* monoclinic ZrO2 (P21/c), La on Zr's site next to a vacancy of O, charge -1, on the O site with 3 Zr at 2.05 to 2.16 Å, atom: O with 2 Zr at 1.99 to 2.10 Å and 1 La at 2.25 Å, 2.3 Å from the defect: r²SCAN ΔSCF (remark: such values missed their lab check) oxygen 1s core-electron binding energy minus its value at the same site in the defect-free lattice -0.50 eV, O 1s BE shift referenced to the mean over O sites in the pristine host -0.73 eV, initial-state component of the oxygen 1s XPS chemical shift, referenced to the same crystallographic site in the defect-free host -0.51 eV, final-state contribution to the O 1s core-level shift relative to the same site in the perfect crystal 0.01 eV